Relaxed structures from a DFT study of N on O's site next to interstitial Zn in ZnO (P63mc)

They can include metastable forms and reference structures, such as a clean host or a free molecule. Learned potentials proposed many of the starting structures, and made any amorphous part.

A periodic cell (NO149Zn151, charge +2, net moment 1 μB), relaxed in HSE06:
301
Lattice="16.2469 0 0 -8.1234 14.0702 0 0 0 15.663" pbc="T T T"
Zn 6.574 1.89 0.004
Zn 9.747 1.886 0
Zn 12.935 1.889 0.007
Zn -1.618 4.688 0.026
Zn 4.918 4.718 0.008
Zn -3.217 13.095 0.002
Zn 1.283 2.636 0.919
O 1.588 4.527 1.882
O 3.168 1.913 1.977
O 6.478 1.882 1.984
O 9.745 1.877 1.983
O 13.011 1.879 1.981
O -1.643 4.701 2.004
O 4.877 4.696 1.989
O 8.122 4.695 1.973
O 11.371 4.693 1.975
O -3.255 7.51 1.973
O 0.005 7.473 1.975
O 3.233 7.468 1.972
O 6.498 7.511 1.97
O 9.746 7.511 1.972
O -4.875 10.324 1.972
O -1.622 10.316 1.979
O 1.623 10.308 1.969
O 4.869 10.315 1.979
O 8.125 10.333 1.97
O -6.493 13.141 1.964
O -0.004 13.134 1.972
O 3.252 13.134 1.972
O -3.26 13.15 1.983
O 6.507 13.153 1.973
O 0.074 1.923 2.225
Zn 4.871 0.943 2.623
Zn 8.121 0.935 2.606
Zn 11.371 0.935 2.607
Zn 14.63 0.948 2.615
Zn 6.516 3.759 2.617
Zn 9.745 3.756 2.602
Zn 12.968 3.751 2.628
Zn 1.617 6.536 2.588
Zn -1.648 6.59 2.622
Zn 4.888 6.582 2.613
Zn 8.126 6.573 2.601
Zn 11.365 6.571 2.602
Zn -3.251 9.384 2.602
Zn 0.003 9.372 2.6
Zn 3.244 9.37 2.597
Zn 6.502 9.386 2.598
Zn 9.746 9.382 2.6
Zn -4.862 12.178 2.615
Zn -1.621 12.194 2.604
Zn 1.624 12.19 2.591
Zn 4.873 12.196 2.602
Zn 8.114 12.192 2.612
Zn 3.307 3.786 2.69
Zn 1.654 0.813 2.82
Zn -0.126 3.833 2.824
O 8.115 0.938 4.585
O 11.375 0.942 4.588
O 14.629 0.945 4.609
O 4.854 0.951 4.594
O 3.245 3.755 4.638
O 6.493 3.753 4.595
O 9.744 3.754 4.583
O 12.999 3.753 4.609
O 1.622 6.528 4.56
O -1.629 6.563 4.601
O 4.871 6.564 4.59
O 8.121 6.568 4.582
O 11.371 6.569 4.584
O -3.251 9.383 4.583
O 0 9.367 4.58
O 3.244 9.367 4.577
O 6.499 9.382 4.578
O 9.747 9.385 4.582
O -4.882 12.201 4.594
O -1.633 12.197 4.585
O 1.621 12.191 4.573
O 4.88 12.196 4.584
O 8.13 12.206 4.594
O 1.639 0.923 4.738
O -0.01 3.774 4.739
Zn 6.5 1.877 5.221
Zn 9.743 1.878 5.204
Zn 12.994 1.873 5.232
Zn 4.892 4.702 5.245
Zn 8.125 4.696 5.214
Zn 11.36 4.696 5.214
Zn -3.259 7.512 5.216
Zn 0.004 7.497 5.212
Zn 3.242 7.498 5.207
Zn 6.501 7.509 5.211
Zn 9.745 7.507 5.209
Zn -4.874 10.313 5.214
Zn -1.623 10.316 5.205
Zn 1.622 10.317 5.201
Zn 4.87 10.313 5.198
Zn 8.12 10.315 5.207
Zn -3.25 13.134 5.221
Zn 0 13.129 5.205
Zn 3.244 13.129 5.198
Zn 6.495 13.134 5.227
Zn -0.016 1.867 5.294
Zn 3.269 1.886 5.305
Zn -1.669 4.718 5.297
Zn 1.639 4.7 5.307
Zn -6.497 13.089 5.299
O 6.49 1.876 7.204
O 9.74 1.88 7.187
O 12.997 1.874 7.221
O 4.871 4.689 7.221
O 8.119 4.693 7.196
O 11.366 4.694 7.196
O -3.252 7.505 7.198
O 0.004 7.5 7.196
O 3.242 7.497 7.191
O 6.496 7.503 7.193
O 9.746 7.506 7.192
O -4.876 10.319 7.196
O -1.627 10.317 7.189
O 1.622 10.316 7.183
O 4.872 10.312 7.182
O 8.121 10.316 7.19
O -3.251 13.136 7.204
O -0.003 13.131 7.188
O 3.241 13.128 7.18
O 6.496 13.136 7.216
O -0.005 1.874 7.283
O 3.247 1.878 7.279
O -1.628 4.694 7.266
O 1.626 4.689 7.277
O -6.498 13.13 7.269
Zn 8.123 0.934 7.812
Zn 11.354 0.929 7.802
Zn 6.506 3.753 7.828
Zn 9.742 3.753 7.818
Zn 12.974 3.755 7.83
Zn -1.629 6.588 7.837
Zn 4.875 6.575 7.822
Zn 8.123 6.569 7.819
Zn 11.367 6.57 7.822
Zn -3.25 9.382 7.819
Zn -0.001 9.384 7.81
Zn 3.245 9.381 7.804
Zn 6.495 9.378 7.813
Zn 9.746 9.378 7.819
Zn -4.858 12.181 7.84
Zn -1.62 12.19 7.814
Zn 1.619 12.19 7.811
Zn 4.857 12.184 7.8
Zn 8.111 12.176 7.829
Zn 1.622 0.934 7.887
Zn 4.888 0.929 7.852
Zn 14.605 0.931 7.861
Zn -0.008 3.756 7.883
Zn 3.264 3.76 7.876
Zn 1.623 6.585 7.85
O 4.875 0.934 9.842
O 8.118 0.934 9.797
O 11.348 0.928 9.787
O 6.502 3.755 9.813
O 9.745 3.754 9.803
O 12.985 3.767 9.813
O -1.628 6.575 9.82
O 1.623 6.576 9.836
O 4.877 6.567 9.808
O 8.123 6.568 9.804
O 11.371 6.571 9.807
O -3.249 9.38 9.804
O -0.002 9.384 9.796
O 3.243 9.382 9.79
O 6.496 9.379 9.799
O 9.748 9.38 9.805
O -4.868 12.187 9.825
O -1.623 12.192 9.8
O 1.618 12.191 9.797
O 4.852 12.183 9.785
O 8.123 12.177 9.813
O 1.61 0.941 9.908
O 14.609 0.935 9.873
O -0.001 3.745 9.896
O 3.257 3.752 9.865
Zn 3.269 1.878 10.444
Zn 6.514 1.882 10.426
Zn 9.735 1.879 10.419
Zn 12.942 1.892 10.386
Zn -1.653 4.71 10.429
Zn 1.64 4.71 10.441
Zn 4.897 4.704 10.443
Zn 8.128 4.696 10.43
Zn 11.355 4.702 10.435
Zn -3.26 7.511 10.434
Zn -0.011 7.522 10.429
Zn 3.264 7.519 10.42
Zn 6.504 7.507 10.427
Zn 9.745 7.504 10.427
Zn -4.873 10.303 10.432
Zn -1.625 10.318 10.422
Zn 1.622 10.319 10.419
Zn 4.868 10.31 10.415
Zn 8.121 10.297 10.433
Zn -6.5 13.092 10.418
Zn -3.238 13.117 10.432
Zn 0 13.131 10.421
Zn 3.237 13.128 10.419
Zn 6.481 13.085 10.387
Zn -0.027 1.872 10.463
O 6.509 1.888 12.414
O 9.727 1.888 12.404
O 12.917 1.908 12.374
O -1.639 4.702 12.43
O 4.888 4.695 12.434
O 8.127 4.698 12.417
O 11.366 4.7 12.422
O -3.255 7.507 12.422
O -0.016 7.515 12.416
O 3.274 7.519 12.406
O 6.505 7.505 12.415
O 9.748 7.507 12.414
O -4.874 10.309 12.42
O -1.629 10.318 12.41
O 1.624 10.318 12.408
O 4.875 10.304 12.402
O 8.125 10.309 12.42
O -6.499 13.101 12.428
O -3.247 13.12 12.421
O -0.002 13.134 12.41
O 3.248 13.135 12.41
O 6.484 13.061 12.377
O 3.257 1.869 12.478
O 1.656 4.718 12.454
O -0.04 1.86 12.594
Zn 14.417 0.83 12.872
Zn 1.674 0.877 12.919
Zn 4.931 0.912 13.015
Zn 8.126 0.934 13.036
Zn 11.319 0.934 13.041
Zn 3.284 3.766 13.042
Zn 6.52 3.758 13.046
Zn 9.746 3.757 13.041
Zn 12.975 3.764 13.048
Zn 0.005 3.861 12.971
Zn 1.635 6.639 12.988
Zn 4.888 6.578 13.04
Zn 8.129 6.571 13.038
Zn 11.366 6.573 13.043
Zn -3.245 9.38 13.041
Zn -0.003 9.397 13.036
Zn 3.248 9.393 13.034
Zn 6.497 9.376 13.038
Zn 9.749 9.372 13.042
Zn -4.853 12.166 13.042
Zn -1.611 12.185 13.038
Zn 1.62 12.193 13.032
Zn 4.841 12.158 13.04
Zn 8.11 12.166 13.043
Zn -1.639 6.589 13.051
Zn -0.191 1.768 14.765
O 14.441 0.86 14.903
O 4.983 0.898 15.008
O 8.147 0.931 15.022
O 11.347 0.936 15.023
O 6.509 3.756 15.037
O 9.758 3.757 15.029
O 13.023 3.754 15.036
O -1.614 6.549 15.039
O 4.879 6.575 15.031
O 8.129 6.575 15.025
O 11.376 6.57 15.03
O 1.633 6.678 14.987
O -3.246 9.379 15.029
O -0.002 9.394 15.023
O 3.256 9.404 15.02
O 6.508 9.396 15.027
O 9.75 9.393 15.029
O -4.866 12.206 15.032
O -1.609 12.184 15.024
O 1.627 12.194 15.018
O 4.864 12.183 15.022
O 8.141 12.236 15.031
O 0.06 3.739 15.061
O 3.266 3.753 15.054
N 1.62 1.103 15.17
Zn 1.706 4.876 15.512
Zn 3.474 1.847 15.616
Zn 6.516 7.52 15.649
Zn 1.625 10.327 15.647
Zn 8.131 10.331 15.65
Zn -6.47 13.133 15.649
Zn 3.244 13.131 15.649
Zn 8.142 4.705 15.652
Zn 11.379 4.699 15.653
Zn -3.25 7.503 15.653
Zn -0.027 7.542 15.656
Zn 9.752 7.513 15.651
Zn 3.289 7.557 15.654
Zn -4.869 10.311 15.652
Zn -1.625 10.317 15.658
Zn 4.88 10.32 15.659
Zn 0.011 13.129 15.65
Zn 6.476 13.102 15.661

A periodic cell (NO149Zn151, charge +1), relaxed in HSE06:
301
Lattice="16.2469 0 0 -8.1234 14.0702 0 0 0 15.663" pbc="T T T"
Zn 3.153 1.811 0.028
Zn 12.955 1.9 0
Zn -3.256 7.499 0
Zn 8.128 10.331 0.016
Zn -7.637 13.976 0.909
O 6.65 13.181 1.891
O 0.032 1.787 1.959
O 3.281 1.897 2.035
O 6.506 1.875 1.98
O 9.751 1.877 1.975
O 12.997 1.88 1.986
O -1.616 4.673 1.979
O 1.623 4.679 1.981
O 4.885 4.701 1.979
O 8.126 4.691 1.978
O 11.372 4.691 1.975
O -3.246 7.504 1.984
O 0.004 7.503 1.973
O 3.254 7.513 1.983
O 6.502 7.503 1.976
O 9.751 7.506 1.977
O -4.878 10.334 1.977
O -1.622 10.32 1.974
O 1.638 10.324 1.972
O 4.901 10.343 1.977
O 8.128 10.302 2
O -3.26 13.129 1.973
O 0.013 13.13 1.982
O 3.292 13.138 1.973
O -6.567 13.184 2.285
Zn 4.9 0.933 2.621
Zn 8.129 0.939 2.601
Zn 11.364 0.944 2.608
Zn 0.007 3.729 2.588
Zn 3.271 3.782 2.618
Zn 6.503 3.752 2.604
Zn 9.746 3.753 2.603
Zn 12.99 3.764 2.61
Zn -1.616 6.565 2.601
Zn 1.627 6.568 2.601
Zn 4.878 6.57 2.604
Zn 8.126 6.563 2.603
Zn 11.374 6.565 2.602
Zn -3.245 9.385 2.604
Zn 0.009 9.383 2.592
Zn 3.262 9.393 2.6
Zn 6.496 9.358 2.617
Zn 9.765 9.367 2.622
Zn -4.879 12.205 2.615
Zn -1.621 12.195 2.6
Zn 1.646 12.198 2.597
Zn 4.925 12.219 2.577
Zn 14.592 0.975 2.657
Zn 1.743 1.061 2.846
Zn 8.105 12.072 2.789
O 4.878 0.936 4.61
O 8.13 0.939 4.584
O 11.377 0.939 4.588
O 14.624 0.938 4.619
O 0.002 3.735 4.573
O 3.255 3.758 4.605
O 6.5 3.753 4.589
O 9.75 3.752 4.586
O 13.001 3.752 4.59
O -1.618 6.563 4.583
O 1.629 6.564 4.584
O 4.877 6.57 4.588
O 8.125 6.567 4.588
O 11.375 6.565 4.584
O -3.249 9.382 4.587
O 0.008 9.382 4.576
O 3.263 9.389 4.583
O 6.504 9.379 4.599
O 9.751 9.382 4.606
O -4.87 12.194 4.612
O -1.622 12.199 4.585
O 1.641 12.197 4.579
O 4.907 12.213 4.557
O 8.106 12.173 4.721
O 1.637 0.969 4.76
Zn 6.512 1.879 5.216
Zn 9.749 1.878 5.213
Zn 12.985 1.885 5.23
Zn -1.619 4.691 5.207
Zn 1.623 4.691 5.214
Zn 4.884 4.699 5.22
Zn 8.125 4.689 5.213
Zn 11.371 4.691 5.213
Zn -3.245 7.502 5.202
Zn 0.006 7.508 5.205
Zn 3.252 7.509 5.208
Zn 6.5 7.497 5.219
Zn 9.752 7.495 5.214
Zn -4.866 10.319 5.231
Zn -1.616 10.318 5.199
Zn 1.631 10.319 5.204
Zn 4.882 10.331 5.208
Zn -3.242 13.129 5.233
Zn 0.01 13.132 5.202
Zn 3.263 13.131 5.204
Zn -0.022 1.896 5.289
Zn 3.301 1.909 5.292
Zn 8.124 10.275 5.284
Zn -6.485 13.121 5.266
Zn 6.487 13.145 5.288
O 6.504 1.879 7.199
O 9.749 1.877 7.196
O 12.995 1.877 7.208
O -1.622 4.689 7.192
O 1.624 4.692 7.198
O 4.876 4.692 7.203
O 8.122 4.689 7.198
O 11.371 4.689 7.195
O -3.249 7.498 7.186
O 0.004 7.506 7.188
O 3.253 7.506 7.192
O 6.499 7.502 7.202
O 9.748 7.497 7.196
O -4.871 10.318 7.219
O -1.615 10.315 7.182
O 1.629 10.319 7.188
O 4.876 10.324 7.193
O -3.247 13.13 7.221
O 0.008 13.135 7.187
O 3.259 13.131 7.189
O -0.007 1.881 7.261
O 3.256 1.883 7.26
O 8.121 10.312 7.255
O -6.494 13.126 7.256
O 6.498 13.135 7.259
Zn 4.891 0.94 7.835
Zn 8.126 0.938 7.821
Zn 11.366 0.936 7.82
Zn 0.001 3.771 7.843
Zn 3.251 3.771 7.842
Zn 6.5 3.753 7.828
Zn 9.746 3.752 7.822
Zn 12.995 3.759 7.818
Zn -1.621 6.569 7.809
Zn 1.627 6.572 7.816
Zn 4.873 6.566 7.827
Zn 8.123 6.562 7.826
Zn 11.375 6.563 7.819
Zn -3.232 9.372 7.804
Zn 0.007 9.38 7.815
Zn 3.249 9.38 7.815
Zn 6.484 9.37 7.837
Zn 9.755 9.363 7.827
Zn -1.608 12.187 7.807
Zn 1.629 12.194 7.81
Zn 4.863 12.187 7.844
Zn 1.628 0.937 7.857
Zn 14.607 0.948 7.86
Zn -4.865 12.19 7.857
Zn 8.128 12.191 7.869
O 8.117 0.938 9.806
O 11.363 0.94 9.805
O 14.607 0.944 9.841
O 4.876 0.95 9.815
O 0 3.766 9.825
O 3.247 3.755 9.823
O 6.494 3.752 9.813
O 9.743 3.752 9.807
O 12.989 3.757 9.802
O -1.62 6.57 9.794
O 1.626 6.571 9.802
O 4.871 6.562 9.812
O 8.118 6.562 9.811
O 11.371 6.565 9.804
O -3.229 9.367 9.787
O 0.006 9.378 9.801
O 3.248 9.378 9.801
O 6.49 9.371 9.82
O 9.741 9.362 9.808
O -1.606 12.184 9.791
O 1.626 12.191 9.796
O 4.865 12.189 9.828
O 1.618 0.924 9.856
O -4.867 12.188 9.86
O 8.129 12.196 9.871
Zn -0.009 1.89 10.426
Zn 3.25 1.881 10.44
Zn 6.501 1.882 10.444
Zn 9.738 1.879 10.431
Zn 12.974 1.89 10.433
Zn -1.639 4.701 10.418
Zn 1.632 4.703 10.435
Zn 4.874 4.689 10.444
Zn 8.119 4.687 10.434
Zn 11.364 4.692 10.43
Zn -3.247 7.496 10.422
Zn 0.002 7.505 10.425
Zn 3.249 7.504 10.429
Zn 6.494 7.492 10.439
Zn 9.745 7.487 10.437
Zn -4.864 10.272 10.382
Zn -1.616 10.314 10.425
Zn 1.626 10.318 10.425
Zn 4.866 10.306 10.434
Zn 8.12 10.294 10.425
Zn -3.209 13.146 10.391
Zn 0.008 13.133 10.424
Zn 3.235 13.138 10.425
Zn 6.481 13.137 10.43
Zn -6.488 13.13 10.481
O -0.039 1.915 12.415
O 3.23 1.874 12.426
O 6.485 1.877 12.428
O 9.731 1.88 12.417
O 12.967 1.891 12.419
O -1.655 4.708 12.403
O 1.637 4.701 12.42
O 4.866 4.684 12.43
O 8.112 4.687 12.419
O 11.356 4.692 12.416
O -3.252 7.487 12.406
O 0.001 7.504 12.413
O 3.252 7.505 12.416
O 6.492 7.494 12.426
O 9.739 7.492 12.422
O -4.861 10.231 12.367
O -1.623 10.318 12.413
O 1.628 10.319 12.413
O 4.873 10.306 12.421
O 8.116 10.293 12.421
O 0.013 13.139 12.409
O 3.232 13.144 12.411
O 6.467 13.142 12.434
O -3.183 13.157 12.377
O -6.468 13.086 12.533
Zn -4.709 12.086 12.85
Zn 8.11 0.94 13.045
Zn 11.349 0.946 13.043
Zn 14.588 0.963 13.018
Zn -0.016 3.816 12.987
Zn 9.735 3.754 13.041
Zn 12.979 3.766 13.041
Zn -1.625 6.576 13.039
Zn 1.628 6.577 13.044
Zn 4.866 6.558 13.049
Zn 8.116 6.556 13.047
Zn 11.369 6.564 13.042
Zn -3.223 9.345 13.043
Zn 0.005 9.379 13.037
Zn 3.242 9.373 13.042
Zn 9.747 9.36 13.044
Zn -1.588 12.191 13.045
Zn 1.619 12.191 13.04
Zn 4.827 12.178 13.005
Zn 8.048 12.152 12.97
Zn 4.859 0.947 13.06
Zn 1.584 1.038 13.088
Zn 3.25 3.749 13.068
Zn 6.493 3.751 13.05
Zn 6.487 9.358 13.053
Zn -6.29 13.05 14.757
O -4.704 12.068 14.884
O 4.844 0.934 15.045
O 8.106 0.94 15.032
O 11.353 0.942 15.031
O 14.576 0.961 15.021
O 6.492 3.749 15.035
O 9.737 3.756 15.028
O 12.983 3.766 15.031
O -0.027 3.881 14.987
O -1.629 6.592 15.024
O 1.632 6.58 15.03
O 4.873 6.56 15.036
O 8.12 6.567 15.033
O 11.364 6.574 15.03
O -3.229 9.358 15.025
O 0.007 9.382 15.022
O 3.249 9.376 15.029
O 6.51 9.39 15.041
O 9.741 9.393 15.032
O -1.6 12.189 15.027
O 1.617 12.192 15.026
O 4.816 12.166 15.001
O 8.124 12.227 15.039
N 1.51 0.866 15.111
O 3.239 3.722 15.054
Zn -0.044 2.049 15.462
Zn 6.377 13.124 15.53
Zn 0.004 7.51 15.65
Zn -1.617 10.315 15.65
Zn 6.472 1.874 15.655
Zn 9.724 1.884 15.652
Zn -1.67 4.74 15.661
Zn 1.648 4.714 15.656
Zn 4.862 4.675 15.655
Zn 8.111 4.69 15.656
Zn 11.35 4.7 15.652
Zn 3.256 7.504 15.66
Zn 6.496 7.5 15.654
Zn 9.738 7.507 15.654
Zn -4.853 10.267 15.661
Zn 1.625 10.317 15.65
Zn 4.869 10.293 15.655
Zn -3.215 13.133 15.652
Zn 0.004 13.139 15.66
Zn 3.214 13.143 15.652

A periodic cell (NO149Zn151, charge +2, net moment 1 μB), relaxed in DD-r2SCAN (23.1% exact exchange):
301
Lattice="16.1289 0 0 -8.0644 13.968 0 0 0 15.5288" pbc="T T T"
Zn 6.533 1.875 0.011
Zn 9.679 1.872 0.006
Zn 12.841 1.874 0.016
Zn -1.601 4.652 0.032
Zn 4.88 4.681 0.015
Zn -0.027 7.491 -0.001
Zn -1.612 10.241 0
Zn 4.847 10.245 0.003
Zn -3.19 12.995 0.007
Zn 6.431 13.005 0.005
Zn 1.305 2.633 0.917
O 1.579 4.5 1.875
O -6.444 13.046 1.95
O 3.14 1.904 1.965
O 6.428 1.868 1.975
O 9.675 1.863 1.974
O 12.918 1.865 1.974
O -1.629 4.666 1.995
O 4.843 4.662 1.981
O 8.064 4.66 1.962
O 11.29 4.657 1.964
O 0.007 7.417 1.966
O 3.209 7.412 1.963
O -3.229 7.455 1.963
O 6.453 7.455 1.959
O 9.677 7.455 1.961
O -4.838 10.248 1.961
O -1.61 10.242 1.97
O 1.613 10.232 1.958
O 4.835 10.24 1.971
O 8.067 10.258 1.96
O -0.004 13.039 1.961
O 3.23 13.038 1.962
O -3.238 13.057 1.973
O 6.462 13.057 1.965
O 0.076 1.91 2.192
Zn 4.829 0.94 2.605
Zn 8.06 0.928 2.588
Zn 11.29 0.928 2.59
Zn 14.53 0.943 2.595
Zn 6.47 3.731 2.601
Zn 9.676 3.728 2.584
Zn 12.876 3.724 2.612
Zn -1.634 6.542 2.605
Zn 1.606 6.478 2.57
Zn 4.854 6.535 2.596
Zn 8.068 6.524 2.583
Zn 11.284 6.523 2.583
Zn -3.227 9.315 2.584
Zn 0.004 9.302 2.582
Zn 3.22 9.299 2.58
Zn 6.457 9.317 2.58
Zn 9.676 9.313 2.581
Zn -4.829 12.09 2.597
Zn -1.611 12.107 2.586
Zn 1.613 12.101 2.571
Zn 4.84 12.108 2.585
Zn 8.059 12.103 2.595
Zn 3.286 3.764 2.681
Zn 1.636 0.806 2.801
Zn -0.123 3.802 2.805
O 1.612 6.476 4.528
O 8.062 6.519 4.549
O 0.001 9.297 4.547
O 3.221 9.297 4.545
O 6.453 9.313 4.546
O 9.678 9.316 4.548
O 1.61 12.102 4.539
O 4.815 0.945 4.562
O 8.055 0.932 4.553
O 11.295 0.935 4.557
O 14.527 0.939 4.574
O 3.22 3.727 4.612
O 6.446 3.725 4.564
O 9.674 3.726 4.55
O 12.908 3.725 4.578
O -1.615 6.513 4.57
O 4.836 6.514 4.559
O 11.29 6.52 4.55
O -3.226 9.314 4.55
O -4.847 12.113 4.562
O -1.622 12.109 4.552
O 4.847 12.107 4.552
O 8.074 12.118 4.563
O 1.626 0.917 4.706
O -0.007 3.744 4.708
Zn 6.451 1.862 5.182
Zn 9.673 1.863 5.163
Zn 12.903 1.857 5.193
Zn 4.857 4.668 5.209
Zn 8.067 4.66 5.174
Zn 11.279 4.661 5.174
Zn 0.008 7.441 5.172
Zn 3.217 7.441 5.168
Zn -3.234 7.457 5.176
Zn 6.454 7.453 5.171
Zn 9.675 7.452 5.168
Zn -4.838 10.239 5.172
Zn -1.61 10.241 5.164
Zn 1.611 10.242 5.16
Zn 4.835 10.238 5.157
Zn 8.063 10.24 5.166
Zn -3.226 13.039 5.181
Zn 0.001 13.033 5.164
Zn 3.222 13.032 5.157
Zn 6.449 13.04 5.187
Zn -0.014 1.853 5.264
Zn 3.244 1.872 5.273
Zn -1.654 4.681 5.26
Zn 1.626 4.665 5.276
Zn -6.449 12.995 5.264
O 6.443 1.861 7.15
O 9.67 1.866 7.131
O 8.061 4.657 7.141
O 11.285 4.659 7.141
O -3.227 7.449 7.143
O 0.006 7.444 7.141
O 3.219 7.44 7.137
O 6.45 7.447 7.138
O 9.676 7.45 7.136
O -4.839 10.244 7.14
O -1.614 10.241 7.132
O 1.611 10.241 7.127
O 4.838 10.236 7.125
O 8.064 10.24 7.134
O -3.227 13.041 7.15
O -0.001 13.035 7.131
O 3.219 13.032 7.124
O -0.003 1.859 7.237
O 3.222 1.863 7.232
O 12.905 1.859 7.167
O -1.613 4.658 7.215
O 1.615 4.654 7.231
O 4.836 4.654 7.17
O -6.45 13.036 7.22
O 6.45 13.041 7.162
Zn 8.065 0.927 7.748
Zn 11.273 0.922 7.738
Zn 0 9.315 7.746
Zn 3.223 9.312 7.741
Zn 6.449 9.309 7.75
Zn -1.607 12.101 7.75
Zn 1.609 12.101 7.748
Zn 4.823 12.095 7.736
Zn 1.61 0.927 7.839
Zn 4.853 0.921 7.794
Zn 14.5 0.923 7.807
Zn -0.006 3.727 7.832
Zn 3.242 3.732 7.822
Zn 6.46 3.724 7.767
Zn 9.673 3.725 7.755
Zn 12.881 3.727 7.769
Zn -1.616 6.54 7.776
Zn 1.612 6.537 7.794
Zn 4.841 6.526 7.762
Zn 8.065 6.52 7.756
Zn 11.286 6.521 7.759
Zn -3.225 9.312 7.755
Zn 9.677 9.309 7.755
Zn -4.821 12.091 7.779
Zn 8.052 12.086 7.767
O 8.06 0.926 9.718
O 11.267 0.92 9.708
O 6.456 3.727 9.737
O 9.676 3.726 9.725
O 12.892 3.739 9.737
O -1.615 6.527 9.744
O 4.843 6.518 9.732
O 8.065 6.519 9.726
O 11.29 6.522 9.729
O -3.223 9.311 9.725
O 0 9.316 9.717
O 3.221 9.313 9.711
O 6.449 9.309 9.721
O 9.679 9.31 9.726
O -4.83 12.096 9.748
O -1.609 12.102 9.72
O 1.608 12.102 9.719
O 4.818 12.094 9.707
O 8.064 12.086 9.736
O 1.599 0.933 9.844
O 4.84 0.926 9.769
O 14.504 0.927 9.803
O 0.001 3.717 9.83
O 3.235 3.724 9.796
O 1.612 6.527 9.764
Zn 6.469 1.868 10.342
Zn 9.665 1.864 10.333
Zn 12.848 1.878 10.304
Zn -1.641 4.675 10.348
Zn 8.071 4.661 10.346
Zn 9.676 7.448 10.342
Zn -3.235 7.455 10.349
Zn -0.011 7.468 10.344
Zn 3.243 7.465 10.335
Zn 6.458 7.451 10.342
Zn -4.836 10.225 10.347
Zn -1.612 10.242 10.336
Zn 1.612 10.244 10.333
Zn 4.834 10.234 10.33
Zn 8.063 10.219 10.348
Zn -6.451 12.992 10.336
Zn -3.212 13.019 10.347
Zn 0.002 13.034 10.335
Zn 3.215 13.031 10.334
Zn 6.435 12.987 10.304
Zn -0.027 1.858 10.397
Zn 3.248 1.863 10.369
Zn 1.63 4.676 10.365
Zn 4.864 4.669 10.363
Zn 11.274 4.667 10.351
O 6.465 1.874 12.314
O 9.658 1.874 12.304
O 12.824 1.895 12.276
O -1.626 4.666 12.334
O 4.853 4.658 12.34
O 8.07 4.662 12.318
O 11.285 4.665 12.323
O 6.459 7.449 12.315
O 9.679 7.45 12.313
O -3.23 7.45 12.321
O -0.017 7.461 12.317
O 3.254 7.466 12.307
O -4.837 10.229 12.319
O -1.616 10.242 12.308
O 1.613 10.243 12.307
O 4.842 10.228 12.301
O 8.068 10.229 12.32
O -6.451 12.999 12.33
O -3.222 13.021 12.32
O 0 13.037 12.309
O 3.227 13.04 12.309
O 6.44 12.964 12.279
O 3.235 1.853 12.387
O 1.647 4.684 12.365
O -0.04 1.845 12.502
Zn 14.315 0.825 12.77
Zn 1.659 0.865 12.809
Zn 4.898 0.902 12.906
Zn 8.07 0.926 12.929
Zn 11.239 0.927 12.935
Zn 3.262 3.736 12.944
Zn 6.475 3.729 12.941
Zn 9.676 3.728 12.934
Zn 12.881 3.736 12.943
Zn 0.007 3.831 12.873
Zn -1.626 6.54 12.945
Zn 4.854 6.53 12.935
Zn 8.071 6.522 12.931
Zn 11.284 6.525 12.936
Zn 1.624 6.595 12.879
Zn -3.219 9.309 12.934
Zn -0.002 9.329 12.929
Zn 3.227 9.325 12.927
Zn 6.45 9.306 12.931
Zn 9.68 9.301 12.935
Zn -4.815 12.073 12.934
Zn -1.597 12.095 12.93
Zn 1.611 12.105 12.924
Zn 4.808 12.069 12.934
Zn 8.051 12.072 12.936
Zn -0.19 1.756 14.666
O 14.334 0.851 14.785
O 4.96 0.885 14.884
O 8.093 0.923 14.899
O 11.266 0.928 14.901
O 0.069 3.712 14.944
O 3.236 3.721 14.944
O 6.461 3.727 14.916
O 9.69 3.729 14.907
O 12.933 3.725 14.915
O -1.599 6.499 14.918
O 4.843 6.526 14.911
O 8.071 6.525 14.903
O 11.296 6.521 14.907
O 1.623 6.641 14.863
O -3.219 9.308 14.907
O -0.001 9.328 14.9
O 3.235 9.338 14.898
O 6.461 9.326 14.904
O 9.68 9.323 14.906
O -4.826 12.113 14.908
O -1.593 12.093 14.901
O 1.618 12.106 14.895
O 4.83 12.094 14.9
O 8.082 12.144 14.909
N 1.617 1.091 15.046
Zn 1.692 4.853 15.382
Zn 3.463 1.826 15.485
Zn 8.084 4.67 15.522
Zn 11.3 4.663 15.523
Zn -3.224 7.446 15.523
Zn 3.268 7.506 15.527
Zn 6.469 7.463 15.519
Zn 9.683 7.456 15.521
Zn -4.831 10.233 15.522
Zn 1.615 10.252 15.517
Zn 8.073 10.255 15.52
Zn -6.421 13.033 15.514
Zn 0.014 13.032 15.52
Zn 3.223 13.035 15.52
